Simulation summary

Cs2CuInCl6 (space group Fm-3m); hybrid DFT (HSE06); calculated direct band gap 1.23 eV
Na3TaO4 (sodium orthotantalate) (space group No. 15); hybrid DFT (HSE06); calculated direct band gap 6.42 eV